Simulation summary

beta-Si3N4 (P63/m), (0001) surface, 5.8 Å film by RPBE (remark: doubtful: it includes the strain energy of another functional's geometry) → surface energy per unit area 2.5 J/m2 [lab value: Si3N4 (phase not stated): mean surface energy = 1.8 J/m² (clean powder surface)]